TiWO$_5$ in No. 31 by DFT (r2SCAN) => lattice parameter a 3.792 Å, unit-cell edge length b 3.873 Å, lattice parameter c 12.58 Å, density 5.604 g/cc, average nearest-neighbour interatomic distance 1.810 Å, shortest W–X distance (X in the first shell) 1.764 Å
HgMn6VO12 in P-1 by PBE+U => formation energy -1.89 eV/atom
In$_3$GaSe$_3$S in No. 156 by PET-OMat-S+D3(BJ) (machine-learned potential) => formation energy -0.52 eV/atom
Ge$_3$Si$_3$N$_8$ in No. 146 by DFT (PBE) => lattice parameter a 9.440 Å, lattice parameter c 5.796 Å, density 4.613 g/cc, average nearest-neighbour interatomic distance 1.774 Å, shortest Ge–X distance (X in the first shell) 1.823 Å, distance from germanium to the furthest atom in its first coordination sphere 1.875 Å
Ni$_2$CuSn in No. 187 by RPBE => formation energy 0.12 eV/atom
GeSb$_2$S$_4$, 2D sheet, in-plane ε$_{xx}$ = ε$_{yy}$ = +1% by optB88-vdW (remark: doubtful) => conduction band minimum below the vacuum level 5.21 eV
Cs$_2$Cd$_3$N$_2$Se in No. 191 by MACE-MPA-0 (machine-learned potential) => formation energy 0.13 eV/atom
PbSrPt$_2$O$_6$ in No. 187 by HSE06@PBE => computed band gap E$_g$ 2.35 eV
Al$_4$As$_3$Sb in No. 8, +4.5% (010) biaxial strain by SevenNet-0+D3(BJ) (machine-learned potential) => total energy per atom referenced to zero strain 34.38 meV/atom, average in-plane stress (σ$_{xx}$ + σ$_{yy}$)/2 (tensile > 0) 4.907 GPa
AgLaO$_2$ in No. 166 by SevenNet-0+D3(BJ) (machine-learned potential) => volume per atom 15.6 A^3/atom
Li$_2$InSb in No. 123 by DFT (PBEsol) (remark: doubtful: the k-mesh, or the interpolation on it, may be too coarse) => lattice parameter c 6.997 Å, density 5.254 g/cc, average nearest-neighbour interatomic distance 2.940 Å, shortest Sb–X distance (X in the first shell) 2.928 Å, distance from antimony to the furthest atom in its first coordination sphere 2.928 Å
3R-tungsten(IV) sulfide, +2% strain along [0001], no Poisson relaxation by r²SCAN+D3(BJ) => electron effective mass m* 0.57 m0